free-standing Hf0.5Zr0.5O2 slab (parent phase: antipolar orthorhombic Pbca, orientation: (001), cation layers: 6), planes indexed in a 10.0 × 5.2 × 5.1 Å lattice, alternating hafnium and zirconium planes, 2 F replacing oxygen at each of 2 site(s) per 53 Å² per face / r2SCAN+rVV10 (remark: not checked against measurements) / vertical distance from cation layer 1 to cation layer 2, counted from the surface and averaged over the upper and lower faces: 2.465 Å / vertical distance from cation layer 2 to cation layer 3, counted from the surface and averaged over the upper and lower faces: 2.527 Å / vertical distance from cation layer 3 to cation layer 4, counted from the surface and averaged over the upper and lower faces: 2.523 Å
freestanding (110)-oriented tetragonal HfO2 (P42/nmc) thin film with a thickness of 8 cation layers, indices referred to a 3.6 × 3.6 × 5.2 Å cell, in-plane lattice parameters optimized, as-cut areas used, clean surfaces / r2SCAN+rVV10 (remark: not checked against measurements) / cation interlayer distance d_1,2, counted from the higher-vacuum-level face: 2.608 Å / cation interlayer distance d_2,3, counted from the higher-vacuum-level face: 2.577 Å / cation interlayer distance d_3,4, counted from the higher-vacuum-level face: 2.546 Å / cation interlayer distance d_4,5, counted from the higher-vacuum-level face: 2.542 Å / cation interlayer distance d_5,6, counted from the higher-vacuum-level face: 2.554 Å / cation interlayer distance d_6,7, counted from the higher-vacuum-level face: 2.563 Å
6-cation-layer brookite TiO2(111) slab in vacuum, Miller indices referred to a 9.2 × 5.4 × 5.1 Å cell, clean surface / r2SCAN+rVV10 (remark: not checked against measurements) / vertical distance from cation layer 1 to cation layer 2, counted from the surface and averaged over the upper and lower faces: 3.443 Å / vertical distance from cation layer 2 to cation layer 3, counted from the surface and averaged over the upper and lower faces: 3.466 Å / vertical distance from cation layer 3 to cation layer 4, counted from the surface and averaged over the upper and lower faces: 3.452 Å
zb-ZnO (F-43m) (110) free-standing film of 10 cation layers, indexed with a = 4.5 Å, b = 4.5 Å, c = 4.5 Å, (2×2) slab, each surface with 3 adsorbed HF per 58 Å² / r2SCAN+rVV10 (remark: not checked against measurements) / vertical distance from cation layer 1 to cation layer 2, counted from the surface and averaged over the upper and lower faces: 1.753 Å / vertical distance from cation layer 2 to cation layer 3, counted from the surface and averaged over the upper and lower faces: 1.552 Å / vertical distance from cation layer 3 to cation layer 4, counted from the surface and averaged over the upper and lower faces: 1.629 Å / vertical distance from cation layer 4 to cation layer 5, counted from the surface and averaged over the upper and lower faces: 1.593 Å / vertical distance from cation layer 5 to cation layer 6, counted from the surface and averaged over the upper and lower faces: 1.618 Å